Simulation summary

orthorhombic BeZn2S3 [Imm2], at 6 GPa; DFT (r2SCAN); static relative permittivity: 7.7